Calculated properties

Task: estimate the GGA-PBEsol result for Fe5Co4Pt [P4/mmm, #123] (ε_[001] = +2.4%, uniaxial).
Answer: a 2.725 angstrom, lattice parameter c 15.47 angstrom, ρ 10.27 g cm⁻³, mean nearest-neighbour distance 2.444 angstrom, shortest bond length from Pt to its first coordination sphere 2.667 angstrom and maximum distance from Pt to its first-shell neighbors 2.725 angstrom